reaction SiH3CH3* → CH3* + SiH3* on Ni-terminated δ-Ni2Si(100) (axes b < a < c) precovered with 13.4 Si per nm², supercell area of 1.05 nm² by rev-vdW-DF2 (remark: the surface itself rearranges) -> r(C···Si) of the scissile bond in the transition structure 2.21 Å, absolute value of the transition-state imaginary frequency, frozen slab 386 cm⁻¹, net adsorbate charge at the transition state from Bader analysis -0.16 e, ZPE correction to the forward barrier -0.04 eV
Pt (No. 225), surface step with line direction [010] on the (100) plane, obtained from the unreconstructed stepped (301) surface with single-layer steps and 5.9 Å terraces by DFT-PBEsol -> reduction in step energy per period due to relaxation 250 meV, additional missing neighbours per period along the step compared with the terraces (within 3.32 Å) 2, step-edge repeat length 3.92 Å, height of the surface step 1.96 Å
isolated slab with 5 metal-atom layers built from bulk non-polar Pbcn HfO<sub>2</sub> in the (111) orientation, planes indexed in a 4.9 × 5.7 × 5.2 Å lattice, strained by -1.5% along both in-plane axes, bare surfaces by r2SCAN+rVV10 (remark: not checked against measurements; it may have no barrier to the lower form; only metastable) -> effective coordination number CN_eff for cation plane 1, starting from the termination with the higher vacuum level 5.0, effective coordination number CN_eff for cation plane 2, starting from the termination with the higher vacuum level 5.8, effective coordination number CN_eff for cation plane 3, starting from the termination with the higher vacuum level 6.0, effective coordination number CN_eff for cation plane 4, starting from the termination with the higher vacuum level 6.2, effective coordination number CN_eff for cation plane 5, starting from the termination with the higher vacuum level 5.4
amorphous GeSe2, reaction Ge-Se + HBr → Ge-Br + H-Se of one molecule with one Ge-Se bond, at one 2.36 Å bond picked as typical, with the attacked Ge bonded to 4 Se, and the leaving Se to 2 Ge at an angle of 102° to the bond by r2SCAN+rVV10 (remark: barely checked against measurements; a learned potential made the glass; probably about 0.2 eV too low, to judge by coupled cluster on molecules) -> reaction barrier measured from the free molecule and the empty glass 1.06 eV, activation energy relative to the molecule's lowest-energy state next to the bond 0.44 eV
Co atom occupying one Al site at a Σ11 (113)/[1-10] symmetric tilt grain boundary in Cu3Au-type Al<sub>3</sub>Sc, solute concentration at the boundary of 1 atom/1.11 nm² by RPBE (remark: not checked against measurements) -> E<sub>seg</sub>,min (from a substitutional site in bulk Al<sub>3</sub>Sc, negative if bound) 0.21 eV
IrAl(110)/α-quartz SiO<sub>2</sub>(0001) CSL heterointerface (O-terminated SiO<sub>2</sub>) with interstitial B, one solute atom per 1.27 nm², with SiO<sub>2</sub> strained 1.4% and -0.6% to fit a 10:6 surface-cell match at 0° rotation by DFT-PBEsol (remark: not checked against measurements; an idealized interface, with no sites tried inside the SiO2; the partner has distorted) -> energy of the solute at its most stable segregation site minus that at an interstitial site in bulk IrAl -5.51 eV
N at the Σ7 (321)[-111] symmetric tilt grain boundary in fcc Cu, one solute atom per 0.96 nm² by RPBE (remark: only its sign in r2SCAN was checked against measurements) -> Rice-Wang strengthening energy per solute atom (positive = strengthening, negative = embrittling), solute in its most stable site on either fracture surface -0.47 eV
amorphous HfOF2, ligand transfer F* + SiCl2(CH3)2 → Cl* + SiFCl(CH3)2, which hands Cl to a top Hf atom (originally bonded to 6 F), 1.39 nm² cell by transition-state theory on r2SCAN+rVV10 (remark: this method missed its lab check on barriers; one site of one small amorphous model; the barrier may be largely the molecule's release from another site) -> log10 r (r in s⁻¹ per free site) from the gas phase at 1 Torr, 150 °C -2.4, log10 r (r in s⁻¹ per free site) from the gas phase at 1 Torr, 250 °C -1.9, log10 r (r in s⁻¹ per free site) from the gas phase at 1 Torr, 350 °C -1.6, log10 of the surface reaction rate constant in s⁻¹ at 150 °C, from the adsorbed state 0.2, log10 of the surface reaction rate constant in s⁻¹ at 250 °C, from the adsorbed state 2.4, log10 of the surface reaction rate constant in s⁻¹ at 350 °C, from the adsorbed state 4.0